DFT results

Compound	Functional	Remark	Result
orthorhombic MoO3 (100) contacted by fcc Au (110)	r2SCAN+rVV10 with HSE06 band edges	this method failed a lab check: a barrier's change between two metals on one substrate	electron barrier 0.275 eV; hole barrier 2.93 eV
cubic Li2Te (111) contacted by hexagonal Ru (0001)	r2SCAN+rVV10 with HSE06 band edges	this method failed a lab check: a barrier's change between two metals on one substrate	electron barrier 0.625 eV; hole barrier 2.29 eV
Cr(110) on TiO2(101) (anatase structure)	r2SCAN+rVV10 with HSE06 band edges	-	electron barrier 0.0760 eV
cubic Li2Te (111) contacted by hexagonal PtSb (10-11)	r2SCAN+rVV10 with HSE06 band edges	this method failed a lab check: a barrier's change between two metals on one substrate	electron barrier 1.77 eV; hole barrier 1.15 eV